[PBEsol on r2SCAN+rVV10 geometries] wurtzite Al0.67Sc0.33N(0001) grown on W(110) and capped with Al(111), under short-circuit conditions, 8 cation planes thick, ordered alloy with zigzag chains of the rarer cation, bcc W and fcc Al strained to fit the film, abrupt single-domain model (remark: not checked against measurements; an electrode reconstructed): difference between the polarities in the two interfaces' mean electron barrier (polarized up minus down) = -0.23 eV, energy difference between the polarities (polarized up minus down) = 0.25 J/m²
[r2SCAN+rVV10] 4H-SiC(000-1), with one H on each top C atom, after adsorbing 4.1 HCl per nm², 0.98 nm² cell (remark: a rebuilt layer, which a real surface needn't reach; on the hexagonally stacked one of this polytype's two terraces; this method missed its lab check on level shifts): highest occupied level of the slab's upper half (relative to vacuum) = -5.46 eV, lowest unoccupied level of the slab's upper half (relative to vacuum) = -2.53 eV
[HISS] near-interface V_Ga for Si3N4 on polar-face Al0.25Ga0.75N, depth 5.8 Å into Al0.25Ga0.75N from interface 1 (metal-face Al0.25Ga0.75N(0001)/Si3N4 interface), bonded to 4 N (remark: one site in one model; the same calculation in HSE06 missed its lab check): transition level above valence band of Al0.25Ga0.75N (0/-1) = 1.95 eV, transition level above valence band of Al0.25Ga0.75N (-1/-2) = 2.54 eV, transition level above valence band of Al0.25Ga0.75N (-2/-3) = 2.93 eV
[rev-vdW-DF2 on r2SCAN+rVV10 geometries] a-HfAl2O5, reaction Hf-O + NH3 → Hf-NH2 + H-O of one molecule with one Hf-O bond, for a single site chosen for its low-energy transition state, bond length 1.95 Å, the Hf under attack bound to 6 O and the departing O to 1 Al and 1 Hf at 161° to that bond (remark: the same calculation in r2SCAN+rVV10 missed its lab check on reaction energies; a learned potential made the glass; other bonds change too; the search is unsure in glasses with a metal; the attacked bond doesn't fully break; includes a lasting rearrangement of the glass): reaction energy (from the free gas and the empty glass, negative if favourable) = 0.43 eV
[harmonic transition-state theory on RPBE//rev-vdW-DF2] reaction Ni(CH2CHCH2)(Cp)* → Ni(cyclo[CCHCHCHCH])(CH2CHCH2)* + H* on Ni(111) (remark: an adsorbate's ring lies on the surface, and has nearly left its metal): log10 of the backward rate constant in s⁻¹ (300 °C, per site at unit coverages) = 0.0
[LAK ΔSCF on r2SCAN geometries] amorphous In-Ga oxide (In:Ga = 1:5), O atom (of a hydroxyl; neighbours Ga at 1.95 Å (which has 4 O), In at 2.23 Å (6 O); H at 0.982 Å; 0.98 Å from the defect) at an O vacancy holding two H (charge +2; as one H on metal and a hydroxyl; the missing O was bonded to 1 In and 2 Ga; nearest metals Ga at 1.8 Å, Ga at 1.9 Å, In at 2.3 Å, Ga at 3.1 Å and Ga at 3.3 Å) (remark: a learned potential made the glass; without the cell's charged background, about 0.2 eV higher per unit of positive charge): core-level O 1s binding-energy shift (relative to its element's mean in the defect-free film) = 1.30 eV
[rev-vdW-DF2] Zr-substituted CoAl(110) (one Al replaced in the terminating Al/Co plane): height of Zr above the clean surface's top atoms = 0.23 Å, displacement of Zr from the lattice site = 0.23 Å, distance from Zr to the nearest Co = 2.54 Å, distance from Zr to the nearest Al = 2.91 Å, Bader charge of Zr = 1.22 e, largest displacement of a host atom = 0.09 Å
[r2SCAN+rVV10] initially bare anatase TiO2(001) surface at an adsorbed HCl coverage of 1.6 nm⁻², lateral cell area of 1.28 nm² (remark: a rebuilt layer, which a real surface needn't reach; from a provisional projection; the starting surface has a lower form): mean ICOHP of the intact back bonds to O before the modification (surface Ti bonded to 1 Cl of the added atoms) = -5.12 eV, mean ICOHP of the intact back bonds to O after the modification (surface Ti bonded to 1 Cl of the added atoms) = -4.85 eV
[rev-vdW-DF2] SiCl2F2 adsorbed on Ni/Si-terminated NiSi(010) (axes b < a < c): zero-point energy change on adsorption = 0.02 eV, net Bader charge on the adsorbate = -0.05 e, work function change on adsorption (one adsorbate per 1.16 nm²) = -0.01 eV, highest harmonic wavenumber of the adsorbate = 945 cm-1
[DFT (r2SCAN)] amorphous gallium-zinc oxide (2:1 Ga:Zn), Ga atom (bonded to 4 O at 1.81 to 1.87 Å) (the 2nd highest in coupling of 3 such), no defects, quench #3 (remark: such values missed their lab check; a learned potential made the glass): quadrupole coupling C_Q of ⁷¹Ga = 14.3 MHz, field-gradient asymmetry η = 0.19
[r2SCAN + T-matrix and Boltzmann transport] wurtzite BeO in P63mc, P on Be's site, charge +1, no free-carrier scattering, 1e20 defects/cm³ (remark: this method missed its lab check on dopants that give free carriers; the defect's scattering is probably a little low): lattice thermal conductivity at 300 K (perpendicular to c) = 112 W/(m K), lattice thermal conductivity at 300 K (along c) = 118 W/(m K)
[RPBE on r2SCAN geometries] NbN (niobium mononitride) in P-6m2, hexagonal, solute Zr atoms, chemical potentials bounded by the elemental phases or spontaneous vacancy formation, competing compounds not considered (remark: the same calculation in r2SCAN missed its lab check): equilibrium activation energy of diffusion by Nb vacancies, from its most stable site (Nb-rich) = 5.66 eV, equilibrium activation energy of diffusion by Nb vacancies, from its most stable site (N-rich) = 3.75 eV
[r2SCAN+rVV10] antipolar orthorhombic Pbca HfO2 with cation fractions of 6.25% strontium and 6.25% tungsten, cell and ions relaxed to zero stress, single Hf28Sr2W2O64 SQS cell (remark: not checked against measurements): energy relative to the polar Pca21 phase = -17.7 meV per formula unit
[ωB97M-V//ωB97X-D3(BJ)] gas-phase dissociative electron attachment e⁻ + MnCp(CO)(N2) → Mn(CO)(N2) + Cp⁻ (remark: not checked against measurements; a ground state's spin is unsure): thermochemical threshold energy at 0 K = 1.87 eV
[r2SCAN+rVV10] ScF3(100) at its fivefold site, ligand transfer F* + TiCl4 → Cl* + TiFCl3, which hands Cl to a top Sc atom (originally bonded to 5 F; already with 2 Cl in place of as many F), 1.62 nm² cell (remark: other bonds change too): zero-point correction to the reaction energy (from the separated reactants to the separated products) = 0.01 eV
[TASK] vacant Ge site near the boundary between GeO2 and a Ge(001) substrate, distance to interface 2 = 0.1 Å, in a-GeO2, nearest neighbors 1 × Ge, 3 × O (remark: one site in one model; one charge is only metastable; includes a wider rearrangement of the stack; the carrier is trapped on other atoms nearby; not converged with the cell's size; the same calculation in HSE06 missed its lab check): transition level above valence band of Ge (+2/+1) = -0.64 eV, transition level above valence band of Ge (+1/0) = -1.60 eV
[HSE06-D3(BJ)//r2SCAN+rVV10 with a ωB97M-V cluster correction] stepped H-covered Si(001)-(2×1) with SB steps of the rebonded type, reaction SiH3(g) + H* → SiH4(g) (abstraction by a radical) at a surface Si atom that is rebonded to a step, 4.73 nm² slab cell (remark: not checked against measurements): reaction energy (from the separated reactants to the separated products) = -0.54 eV, reaction energy (from the separated reactants to the adsorbed products, before desorption) = -0.85 eV, desorption energy of the gaseous product = 0.31 eV
[r2SCAN + T-matrix and Boltzmann transport] diamond-cubic Ge in Fd-3m, interstitial Co, charge +1, 2 unpaired electrons, no free-carrier scattering, 1e20 defects/cm³ (remark: this method missed its lab check on dopants that give free carriers; leaves out scattering by the defect's spin or reorientation): mean phonon-defect scattering rate from the force-constant change alone (0.5 THz) = 0.0022 ns⁻¹, mean phonon-defect scattering rate from the force-constant change alone (1 THz) = 0.036 ns⁻¹, mean phonon-defect scattering rate from the force-constant change alone (1.5 THz) = 0.35 ns⁻¹, mean phonon-defect scattering rate from the force-constant change alone (2 THz) = 9.2 ns⁻¹, mean phonon-defect scattering rate from the force-constant change alone (3 THz) = 13 ns⁻¹, mean phonon-defect scattering rate from the force-constant change alone (4 THz) = 18 ns⁻¹
[LAK on r2SCAN geometries] non-crystalline In–Ga–Zn oxide with [In]:[Ga]:[Zn] = 1:2:1, O atom (bonded to 2 Ga and 1 Zn; 2.63 Å from the defect) at interstitial H (charge -1; as H on metal; nearest metals Ga at 1.6 Å, Ga at 2.7 Å, Zn at 2.7 Å, Zn at 3.0 Å and Zn at 3.3 Å) (remark: such values missed their lab check; a learned potential made the glass; usually not the lowest form at this charge): quadrupole coupling C_Q of ¹⁷O = 5.23 MHz
[transition-state theory on RPBE with r2SCAN+rVV10's prefactor] a single F adatom on Au(111) (remark: the same calculation in r2SCAN+rVV10 missed its lab check on barriers): rate per path of hopping in the easiest direction (25 °C) = 1.4e+11 s⁻¹
[LAK ΔSCF on r2SCAN geometries] amorphous In-Ga oxide (In:Ga = 1:1), metal atom (of those within 4 Å) whose 1s level changes most at interstitial H (charge +1) (remark: not checked against measurements; a learned potential made the glass; without the cell's charged background, about 0.2 eV higher per unit of positive charge; some sites include a lasting rearrangement of the glass): core-level In 3d binding-energy shift (relative to its element's mean in the defect-free film, lowest of 19 sites where that is In) = -0.33 eV, core-level In 3d binding-energy shift (relative to its element's mean in the defect-free film, highest of 19 sites where that is In) = 0.77 eV, core-level In 3d binding-energy shift (relative to its element's mean in the defect-free film, mean over the 13 sites where it's bonded to 5 O) = 0.38 eV, core-level In 3d binding-energy shift (relative to its element's mean in the defect-free film, mean over the 5 sites where it's bonded to 6 O) = 0.14 eV
[DD-r2SCAN] CuAu-I ordered In0.5Ga0.5As, Fe_Ga center, total magnetization (μB): 5 for q = 0, 4 for q = -1 (remark: such values missed their lab check): relaxation energy (charge 0, from the geometry of charge -1) = 0.08 eV, Huang Rhys factor (charge 0, from the geometry of charge -1) = 4.3, effective phonon energy (charge 0, along the 0/-1 configuration coordinate) = 18 meV, relaxation energy (charge -1, from the geometry of charge 0) = 0.08 eV, Huang Rhys factor (charge -1, from the geometry of charge 0) = 4.2, effective phonon energy (charge -1, along the 0/-1 configuration coordinate) = 18 meV
[DFT-PBEsol] amorphous Si3N4 with 4.3 NH2 and 4.3 NH per nm², band of the symmetric N-C stretch of CH3 bonded to N (the lower in wavenumber of 2 such; one mode per cell) at the reacting site after the step N-H* + Hf(NMe2)4 → N-Hf(NMe2)3* + HNMe2, 1.2 nm² cell (remark: one small patch, and a learned potential made the glass; the product may have lower forms): mean length of the stretching bonds = 1.474 Å
[optB86b-vdW on r2SCAN geometries] V2N (divanadium nitride) in P-31m, trigonal, vacancy-mediated migration of gallium, substituting for V, as a complex with a vacant V site (remark: not checked against measurements; activation energies built on it missed their lab check): migration barrier (within the (001) plane) = 2.83 eV, upper bound on the migration barrier (in all three dimensions) = 2.92 eV, top of the highest hop in which the guest moves (above the lowest guest-vacancy pair) = 0.61 eV